{"formula": "Zr5PtFe4", "sg": "P4/mmm", "case": "no spin", "xc": "DFT (PBEsol)", "density of states within about 0.4 eV of the Fermi level [states/eV per atom]": 0.771, "energy relative to the ferromagnetic start [meV per Fe atom]": 1.95}
{"formula": "orthorhombic Sr-Ni-In compound SrNiIn", "sg": "Pnma, orthorhombic", "xc": "DFT (PBEsol)", "density of states within about 0.4 eV of the Fermi level [states/eV per atom]": 0.648, "shear modulus (Hill average) [GPa]": 23.21, "Young's modulus (Hill average) [GPa]": 61.25, "Poisson's ratio (Hill average)": 0.319, "longitudinal speed of sound in a polycrystal [km/s]": 3.680, "transverse speed of sound in a polycrystal [km/s]": 1.896}